DFT results

DFT (PBEsol) run on Ba5Nb3O13 in P63/m (remark: without LO-TO splitting) finished: highest zone-center phonon frequency = 827 cm-1
HSE06 hybrid DFT run on CaAl2As2O7 in R32 (remark: without LO-TO splitting) finished: highest zone-center phonon frequency = 1044 cm-1
r2SCANh run on Ba2Bi2O2Te3 in No. 12 (remark: without LO-TO splitting) finished: highest zone-center phonon frequency = 523 cm-1
r2SCANh run on SrTeO4 (strontium tellurate) in No. 60 (remark: without LO-TO splitting) finished: highest zone-center phonon frequency = 808 cm-1